Simulation summary

rev-vdW-DF2 predicts that RuO adsorbed on O-precovered Ru(0001) with 7.9 O atoms per nm² (in-plane cell area 1.02 nm²) has a shortest bond between an Ru atom of the adsorbate and an Ru atom of the surface of 2.39 angstrom and an intra-adsorbate Ru–O bond length of 1.68 angstrom.